DFT results

monoclinic C₉H₁₆BNS (Cc) was studied in r²SCAN+rVV10, where its electron effective mass along a direction 3° from the reciprocal axis c* equals 2.3 m_e and its electron effective mass at 3° from the a axis equals 8.7 m_e. monoclinic Li₂TlRhF₆ (C2/c) was studied in DFT (r2SCAN), where its conduction-band effective mass at 11° from [10−1] equals 1.8 m_e, its effective mass of electrons along the crystallographic b axis equals 2.7 m_e and its electron effective mass at 25° from the c axis equals 5.6 m_e. hexagonal NpHS (P-6m2) was studied in DFT (r2SCAN), where its me* (∥ ab) equals 0.59 m_e and its electron effective mass along [001] equals 0.18 m_e. Within r²SCAN+U, orthorhombic MgV₄O₁₀ (Amm2) is found to have an effective mass of electrons along the crystallographic b axis of 1.9 m_e. rhombohedral NiTe₆O₁₃ (R-3) was studied in r²SCAN+U, where its me* (∥ ab) equals 4.4 m_e and its electron effective mass along [001] equals 8.4 m_e. triclinic C₄H₆Ag₂F₆O₇S₂ (P-1) was studied in r²SCAN+rVV10, where its electron effective mass at 6° from the normal to the bc plane equals 0.80 m_e and its electron effective mass at 3° from the b axis equals 1.1 m_e. Within DFT (r2SCAN), MgB2S4 (P21/c) is found to have a conduction-band effective mass at 11° from [101] of 0.83 m_e, a conduction-band effective mass at 10° from [10−1] of 1.2 m_e and an effective mass of electrons along the crystallographic b axis of 5.2 m_e. Within DFT (r2SCAN), trigonal TlNpNbO₆ (P-31c) is found to have a me* (∥ ab) of 5.5 m_e.